Within PBEsol, Sr2InBiO2Te3 (Cm) is found to have a heat of formation of -1.40 eV atom⁻¹. MgZn6Te7 (R3m) (+2.25% (11-20) biaxial strain) was studied in r2SCAN, where its me* equals 0.11 m0. Ca2ZrS2Se2 (I4/mmm) (external pressure of 1 GPa) was studied in r2SCAN, where its cell parameter a equals 4.882 Å, its unit-cell edge length c equals 15.02 Å, its mass density equals 3.650 g/cm³, its avg. NN distance rNN equals 2.609 Å, its shortest Ca–neighbor distance in the first coordination shell equals 2.816 Å and its maximum distance from Ca to its first-shell neighbors equals 3.506 Å. YPtAu4 (F-43m) was studied in HSE06, where its compression modulus equals 141 GPa. Within LDA, Hf2SnSe6 (P-31m) (remark: doubtful: it includes the strain energy of another functional's geometry) is found to have a heat of formation of -0.93 eV atom⁻¹. CSi5 (R32) was studied in GAM, where its V/N equals 16.0 A^3/atom. PtNi2Si4 (R-3m) was studied in HSE06, where its DOS near EF (about ±0.2 eV) equals 0.218 states/eV per atom, its G_VRH equals 70.72 GPa, its modulus of elasticity (Hill average) equals 187.9 GPa, its elastic stiffness c11 equals 262.5 GPa, its elastic stiffness c12 equals 181.4 GPa and its elastic stiffness c13 equals 90.42 GPa. Cd2Zn4S2TeSe3 (Cm) was studied in r2SCAN, where its direction-averaged hole mass mh (harmonic mean) equals 0.299 m0.